First-principles data

r2SCAN+rVV10 run on orthorhombic (Pca2_1) ZrO2(001) ferroelectric capacitor with N-terminated HfN(111) electrodes at zero bias, thickness: 8 cation planes, electrodes: HfN (B1) strained to the film, model: abrupt single-domain, P reference: cubic fluorite (remark: not checked against measurements; an electrode reconstructed) finished: out-of-plane electric field in the film (negative if it opposes the polarization) = 0.4 MV/cm
DFT-PBEsol run on α-cristobalite SiO2(101) with 4.9 single silanols per nm², band of the symmetric Sn-N stretch of N bonded to two C and Sn (mixed with the skeletal bend at N bonded to two C and Sn; one mode per cell) at the reacting site after the step O-SiMe3* + Sn(NMe2)4 → O-Sn(NMe2)3* + SiMe3(NMe2) (earlier: SiMe3(NMe2) binds at O-H and loses NMe2 as HNMe2), 1.6 nm² cell (remark: such values missed their lab check in r2SCAN+rVV10; the product may have lower forms) finished: harmonic wavenumber = 476 cm-1
hybrid DFT (HSE06) run on Sb incorporated in place of trivalent Si (bonded to three Si) near the interface of the HfO2/Si(001) stack, 0.6 Å into the silicon from its upper (001) interface with HfO2 (interface 1) (remark: one site in one model; not checked against measurements) finished: passivation reaction energy (negative if exothermic) exchanging atoms with rhombohedral Sb and Si (Fermi level at mid-gap of Si) = -0.99 eV
RPBE ΔSCF on r2SCAN+rVV10 geometries run on bare Pt(111) slab, O atom (in C3NiO3; bonded to C; O-C 1.16 Å; one of 2 alike) of the adsorbed product of the step Ni(CO)4 → Ni(CO)3* + CO*, adsorbed at an areal density of 0.94/nm² (remark: its lab check passed, but had no case like this; the program warned about the relaxation's electronic state; the product may have lower forms) finished: core-level O 1s binding energy (from the Fermi level, calibrated to one measured line) = 531.39 eV
DFT (r2SCAN) run on amorphous In-Zn oxide (In:Zn = 1:1), O atom (bonded to 1 In and 2 Zn; 3.43 Å from the defect) at an O vacancy (charge +2; the missing O was bonded to 1 In and 3 Zn; nearest metals In at 1.9 Å, Zn at 2.2 Å, Zn at 2.6 Å, Zn at 3.0 Å and Zn at 3.3 Å) (remark: such values missed their lab check; a learned potential made the glass; includes a lasting rearrangement of the glass) finished: quadrupole coupling C_Q of ¹⁷O = 3.79 MHz, field-gradient asymmetry η = 0.58
rev-vdW-DF2 with HSE06 band edges run on 1T-HfS2 in P-3m1, interstitial Pt, with the pure elements as reservoirs (remark: a lower state may be missing; not checked against measurements) finished: formation energy with Fermi level in mid gap = 0.69 eV, most stable charge with Fermi level in mid gap = 0.00 e
HSE06-D3(BJ)//r2SCAN+rVV10 run on clean (001) surface of InAs in the β2(2×4) structure, reaction Sb(CH3)3(g) → Sb(CH3)2* + CH3* (dissociative adsorption) at the two atoms of one dimer (bare As and bare As), dimer in the top layer, surface cell of 2.96 nm² (remark: not checked against measurements) finished: reaction energy (from the separated reactants to the product, at the best site found) = -0.65 eV
r2SCAN molecular dynamics run on GaSb in F-43m, recoiling Ga atom, bonded to 4 Sb, 144-atom cell at 0 K, kicked about 3° off [110], 38° from pointing at a bonded neighbour, on a line that passes 0.2 Å from the Ga atom 4.3 Å ahead, one trajectory after a recoil of 8.29 eV finished: number of vacant Ga sites left = 1, number of vacant Sb sites left = 0.00, number of atoms left out of place (interstitial, shifted or on another element's site) = 1, number of atoms that took a like atom's site = 0.00, final distance of the struck atom from its site = 5.2 Å
PBEsol ΔSCF on r2SCAN+rVV10 geometries run on W(110), with half a layer of O in threefold hollows (2×1), Cl atom (bonded to 3 W of the surface) of the adsorbed product of the step MoO2Cl2 → MoO2Cl* + Cl*, coverage 0.88 per nm² (remark: its lab check passed, but had no case like this; the product may have lower forms) finished: core-level Cl 2p3/2 binding energy (from the Fermi level, calibrated to one measured line) = 199.28 eV
rev-vdW-DF2 run on atomic I coadsorbed with 5.9 preadsorbed Cl atoms per nm² on Ru(0001), surface cell area 1.02 nm² finished: net Bader charge on the adsorbate = -0.08 e, work function change on adsorption = 0.03 eV, highest harmonic wavenumber of the adsorbate = 136 cm-1
rev-vdW-DF2 run on reaction Al(Me-amd)I2* → AlI2* + Me-amd* on Al/Cu-terminated η2-CuAl(001) (axes b < c < a), Me-amd: N,N'-dimethylacetamidinate (remark: this method puts whole depositions too far uphill) finished: reaction energy (each species adsorbed separately) = 0.27 eV
ωB97M-V/SMD//B3LYP-D4 run on second transition state for Al–N bond cleavage in Al(OH)F(H2O)-NHAl(OH)2(H2O) (AlN cluster model) by HF in aqueous solution, 3 further explicit waters, etchant at 1 mol/L, a path on which the metal first binds the new group; at this point: Al-N breaks finished: Al-N Wiberg bond order (bond to the leaving group) = 0.05, intrinsic atomic orbital charge on the central Al = 1.57 e, intrinsic atomic orbital charge on the leaving N = -1.10 e
DD-PBE0 on HSE06 geometries run on hexagonal La2O3 in P-3m1, Fe on La's site, charge +2, spin 7/2, about Cs symmetry, nucleus: Fe with 4 O at 1.91 Å, part of the defect and with the most spin (remark: transition-metal guests' couplings missed their lab check; the orbital term is left out, and may be large) finished: isotropic ⁵⁷Fe hyperfine coupling a = -12.6 MHz, axial ⁵⁷Fe hyperfine coupling b (A∥ = a + 2b) = -0.03 MHz
RPBE//r2SCAN+rVV10 run on hydroxylated ZnO(10-10) (wurtzite) with 3.0 terminal OH, 3.0 bridging OH and 3.0 H2O per square nanometre, reaction O-H* + Ti(OiPr)4 → O-Ti(OiPr)3* + iPrOH (first ligand exchange), 1.34 nm² surface cell (remark: r2SCAN+rVV10 missed its lab check on barriers; crowded by its periodic images) finished: activation barrier (from the adsorbed state) = 0.26 eV, transition-state energy (relative to the separated reactants) = 1.59 eV
TASK run on interstitial-type Li defect near the boundary of non-crystalline HfO2 on non-crystalline InGaZn4O7, 1.6 Å into the amorphous InGaZn4O7 from interface 2, bonded to 4 O + 1 Zn at charge +1 (remark: one site in one model; shallow levels aren't counted; includes a wider rearrangement of the stack) finished: stable charge across the gap of amorphous InGaZn4O7 = 1 e
PBE0-D3(BJ)//ωB97X-D3(BJ) run on gaseous Cr(CO)4(NCMe)⁺, quartet, cation of: (acetonitrile)tetracarbonylchromium (remark: a ground state's spin is unsure) finished: electronic energy of the doublet relative to the quartet = 0.15 eV
DFT (r2SCAN) run on cubic yttria, complex formed by an aluminum substitutional on yttrium and a nitrogen substitutional on oxygen (AlY–NO), most favourable atomic arrangement for each defect charge (remark: not checked against measurements) finished: relaxation volume (charge 0) = -10.3 Å³
ωB97X-D3(BJ) run on gaseous CrO2(NEtMe)2⁺, doublet, cation of: bis(ethylmethylamido)dioxochromium finished: Hirshfeld charge on the Cr atom = 0.72 e, Hirshfeld charge on each O atom = -0.28 e, Hirshfeld charge on each ethylmethylamido ligand = 0.42 e, Hirshfeld spin population on the Cr atom = -0.61, Hirshfeld spin population on each O atom = 0.04, Hirshfeld spin population on each ethylmethylamido ligand = 0.77
harmonic transition-state theory on RPBE//rev-vdW-DF2 run on reaction Cu(Me-amd)* + H* → Cu* + HMe-amd* on Al-terminated θ-CuAl2(001) precovered with 16.4 H per nm², 1.46 nm² cell, HMe-amd: N,N'-dimethylacetamidine, Me-amd: N,N'-dimethylacetamidinate (remark: the surface itself rearranges; the layer rearranges into a higher form than its reference, and a lower one may exist; an adsorbed state may be short-lived; it may split as it lands; the barrier may be too high, as the path starts above the reactants' lowest state; the search may have missed a lower arrangement of the layer; may include a further rebuilding of the surface; a lower path, on which other bonds change too, may exist; the barrier may be too low, as DFT didn't follow the whole path; DFT didn't follow the whole path; may be too fast, as any rise to the separated fragments isn't counted) finished: log10 of the forward rate constant in s⁻¹ (200 °C, per site at unit coverages) = -12.5, log10 of the forward rate constant in s⁻¹ (300 °C, per site at unit coverages) = -8.0, log10 of the forward rate constant in s⁻¹ (400 °C, per site at unit coverages) = -4.8
HISS run on Ge dangling bond backed by two O and one Ge near the GeO2/Ge(001) interface (model 2), 1.1 Å into the amorphous GeO2 from interface 1, total charge 0, reaction: Ge• + HCl → Ge-Cl + H (remark: one path at one site in one model; the released atom ends up bonded, not free; may include a change elsewhere in the stack; the start is hardly a minimum; not checked against measurements) finished: forward barrier = 0.07 eV
harmonic transition-state theory on r2SCAN+rVV10//rev-vdW-DF2 run on decomposition of adsorbed RuCl2(CO)3 to adsorbed RuCl2(CO)2 and adsorbed CO on Al/Ru-terminated RuAl(110) (remark: the same calculation in rev-vdW-DF2 missed its lab check on barriers; the barrier may be too low, as DFT didn't follow the whole path; it probably has a faster way to split; the slab's lower magnetic state isn't used) finished: log10 of the forward rate constant in s⁻¹ (200 °C) = 9.5, log10 of the forward rate constant in s⁻¹ (300 °C) = 10.1, log10 of the forward rate constant in s⁻¹ (400 °C) = 10.6, log10 of the backward rate constant in s⁻¹ (300 °C, per site at unit coverages) = 2.7, log10 of the reaction probability per collision from the gas (300 °C) = 0.0
ωB97X-D3(BJ) run on gaseous SbH2(OSiMe3)⁻, doublet, anion of: dihydrido(trimethylsiloxo)antimony finished: highest Hirshfeld spin population on one lone H on the central Sb = 0.07, Hirshfeld spin population on the trimethylsiloxo ligand = 0.15
rev-vdW-DF2//r2SCAN+rVV10 run on initially bare Pd(111), after adsorbing 11.4 F per nm², reaction F(g) → F(surface), 0.79 nm² cell (remark: r2SCAN+rVV10 missed its lab check; a rebuilt layer, which a real surface needn't reach; its electronic state is in doubt; r2SCAN+rVV10's magnetism here may be an artefact) finished: mean reaction energy (from zero up to this coverage) = -3.15 eV
B3LYP-D4/C-PCM run on fifth transition state in the aqueous cleavage of the Si-N bond of Si(NHSiH3)F2-NHSiH3 (a cluster model of silicon nitride) by HF with HCl, 3 further explicit waters, etchant at 1 mol/L, its parts already together, associative path; at this point: Si-N breaks finished: Si-N distance (bond to the leaving group) = 3.372 Å, magnitude of the imaginary frequency = 44 cm-1
TASK run on Zn on Si's site near the interface of amorphous SiO2 on amorphous InGaZnO4 (model 2), 0.9 Å into the amorphous SiO2 from interface 2, at a site bonded to 4 O (remark: one site in one model; includes a wider rearrangement of the stack; not converged with the cell's size; the same calculation in HSE06 missed its lab check) finished: transition level above valence band of amorphous InGaZnO4 (-1/-2) = 0.20 eV
r2SCAN+rVV10 on rev-vdW-DF2 geometries run on adsorbate-free Ni(111) surface, ordered monolayer of the carboxylic acid C13H23F3O2 (R-COOH → RCOO* + ½ H2, R = 12,12,12-trifluorododecyl), coverage 4.81 molecules nm⁻², 1 per surface cell (remark: not checked against measurements) finished: reaction energy per molecule (from the uncoated surface and the gas, negative if favourable) = -2.12 eV, work function of the uncoated surface = 5.02 eV
optB86b-vdW on r2SCAN geometries run on WC in P-6m2, Cr migration by the interstitial mechanism (remark: not checked against measurements) finished: migration barrier (within the (001) plane) = 2.64 eV, upper bound on the migration barrier (in all three dimensions) = 3.61 eV, solution energy at the highest saddle (against bulk Cr) = 10.18 eV
r2SCAN ΔSCF on r2SCAN+rVV10 geometries run on amorphous InGaZnO4 with 6.9 OH groups/nm², C atom (in C6H16HfN2; bonded to 3 H and C; 2.7 Å above the adsorbate-free surface's top heavy atom) of the adsorbed product of the step O-H* + O-Hf(NEtMe)3* → (O)2Hf(NEtMe)2* + HNEtMe (earlier: Hf(NEtMe)4 binds at O-H and loses NEtMe as HNEtMe), adsorbed at an areal density of 0.86/nm² (remark: not checked against measurements; one small patch, and a learned potential made the glass; the surface is metastable, as it has a lower form; the product may have lower forms) finished: core-level C 1s binding-energy shift (relative to C bonded to 3 H and C in gaseous Hf(NEtMe)4) = 0.24 eV, initial-state part of the C 1s shift (relative to C bonded to 3 H and C in gaseous Hf(NEtMe)4) = 0.97 eV, final-state (screening) part of the C 1s shift (relative to C bonded to 3 H and C in gaseous Hf(NEtMe)4) = -0.73 eV
ωB97M-V/SMD//B3LYP-D4 run on the aqueous cleavage of the Si-N bond of Si(OH)3-N(SiH3)2 (a cluster model of silicon nitride) by water (helped by H2SO4), 3 further explicit waters, etchant at 1 mol/L, its parts already together, associative path (remark: this method missed its lab check) finished: Gibbs energy of the product complex relative to the separated reactants (25 °C) = -14.4 kJ/mol
PBEsol on HSE06 geometries run on Al2O3-on-In0.5Ga0.5As heterostructure with (110) substrate orientation, As dangling bond (backed by two Ga and one In) with added F (charge -2; 1.7 Å into the In0.5Ga0.5As from the interface; nearest its centre are Ga at 1.5 Å, As at 1.6 Å and F at 1.6 Å) in a stack (remark: atoms' shifts narrowly missed their lab check; one small model of the interface; the alloy is an ordered stand-in; the passivant doesn't stay bonded at the defect; the defect has rebonded away from its first site) finished: initial-state O 1s binding-energy shift caused by the defect (one atom 4.2 Å from the defect's centre) = -0.58 eV, initial-state O 1s binding-energy shift caused by the defect (one atom 4.5 Å from the defect's centre) = -0.78 eV, initial-state As 3d binding-energy shift caused by the defect (one atom 4.5 Å from the defect's centre) = -0.45 eV, initial-state Al 2p binding-energy shift caused by the defect (one atom 4.6 Å from the defect's centre) = -1.23 eV, initial-state O 1s binding-energy shift caused by the defect (one atom 4.9 Å from the defect's centre) = -0.69 eV
HSE06//r2SCAN+rVV10 run on AlN(10-10), with one NH2 on each top Al and one H on each top N, after replacing 4.3 NH2 per nm² by Br, removal of one surface atom as AlBr3(g), 0.93 nm² cell (remark: not checked against measurements; an upper bound) finished: removal energy (at the easiest site found, with any ligands taken from the surface) = 9.44 eV
harmonic transition-state theory on RPBE//rev-vdW-DF2 run on the reaction CH3CH(CH3)CH3* → CH3CH(CH2)CH3* + H* on Al-terminated D023-ZrAl3(110) finished: log10 of the backward rate constant in s⁻¹ (300 °C, per site at unit coverages) = 2.6, log10 of the reaction probability per collision from the gas (300 °C) = -17.1